Calculated properties

Formula & Symmetry & Functional & ΔH_mix relative to I₂Br (C2) and I₂Cl (C2) [meV/atom] \\
\hline
I₈BrCl₃ & No. 1 & HSE06+D3(BJ) & 0.511 \\